First-principles data

Within GFN1-xTB (tight binding), PtPb₃Se₂Te₂ in Pm (remark: doubtful: it relaxed to a cell whose proportions differ from the given one's by over 8%) is found to have a min. optical phonon freq. at Γ (imag. as negative) of 22.12 1/cm.